Computed values

MACE-MPA-0 (machine-learned potential) gives tetragonal CrMoFe<sub>8</sub>Rh<sub>2</sub> (space group P-4m2) an energy of mixing ΔE<sub>mix</sub> (reference states: CrFe<sub>4</sub>Rh and MoFe<sub>4</sub>Rh, both in space group F-43m) of 2.357 meV per atom.